DFT results

Task: estimate the HISS + transition-state theory with r2SCAN prefactors result for low-density amorphous InGaZnO4 (mass density 5.53 g/cm³) containing an H_i defect (structure 1, 168 atoms per cell) (remark: a learned potential made the glass; the activation energy is too high, to judge by measurements; the highest saddle's energy is only estimated).
Answer: log D (base 10, D in cm²/s) for the +1 charge state at 100 °C -16.8, log D (base 10, D in cm²/s) for the +1 charge state at 200 °C -13.4, log D (base 10, D in cm²/s) for the +1 charge state at 300 °C -11.3 and log D (base 10, D in cm²/s) for the +1 charge state at 400 °C -9.8